DFT results

[HSE06] Pd3Ge [Pnma], (010) surface, 7.8 Å film: calculated band gap = 0.0 eV
[HSE06] Ta4W2Mo3 [P-3m1], (10-10) surface, 7.8 Å film: calculated band gap = 0.0 eV
[MS0] ScYSe₂ [Cm, #8]: calculated band gap = 0.0 eV
[HSEsol] Mg4La2PtAg [Amm2], (110) surface, 9.7 Å film: calculated band gap = 0.0 eV
[HSE06] ordered W₀.₇₅Mo₀.₂₅C, (100) film, about 7 Å thick ({11-20} on the underlying hexagonal axes): calculated band gap = 0.0 eV
[optB88-vdW] ferruccite (NaBF₄), (100) surface plane, 10.2 Å film (remark: doubtful: the cell isn't fully relaxed): calculated band gap = 7.9 eV
[HSE06] BiLaO₄(001) [C2/c, #15], 10.3 Å film: calculated band gap = 2.3 eV
[HSE06] SrAu5Zn, (100) film, about 11 Å thick, with Pd for the outermost Au: calculated band gap = 0.0 eV
[PBEsol] CdPb₅S₆(010) [C2/m, #12], 12.3 Å film: calculated band gap = 1.1 eV
[HSE06] VNi [P4/nmm], (101) surface, 10.3 Å film: calculated band gap = 0.0 eV
[SCAN] In5Sb3S3 [Pmm2]: calculated band gap = 0.0 eV
[HSE12] RuTa₂N₃(10-10) [P-62m, #189], 17.7 Å film: calculated band gap = 0.0 eV
[HSE06] CsYCdBr6 [P312], (11-20) surface, 10.7 Å film: calculated band gap = 4.4 eV
[HSE06] Al₅NiSc₃(10-10) [P-62m, #189], 11.6 Å film: calculated band gap = 0.0 eV
[PBEsol] AgV₄S₈(001) [I-4m2, #119], 14.4 Å film: calculated band gap = 0.0 eV
[HSE06] FeCo2Pt, (100) film, about 7 Å thick: calculated band gap = 0.0 eV
[PBEsol] Ru4Co [R-3m], (10-11) surface, 9.1 Å film: calculated band gap = 0.0 eV
[HSE06] CrPS₃Te [C2/m, #12], sheet, 2 layers: calculated band gap = 1.6 eV
[PBEsol] CrPd5Ru3 [Imm2]: calculated band gap = 0.0 eV
[HSE06] L21 SnPd₂Zr: calculated band gap = 0.0 eV
[LAK] RuSeTe(001) [P2₁3, #198], 12.3 Å film: calculated band gap = 1.0 eV
[HSE06] Ga₂HfY₂(100) [P4/mbm, #127], 18.2 Å film: calculated band gap = 0.0 eV
[HSE12s] Ga₃PtBa, (100) film, about 11 Å thick: calculated band gap = 0.0 eV
[HSE12s] Al4SiN2S [Fmm2]: calculated band gap = 0.0 eV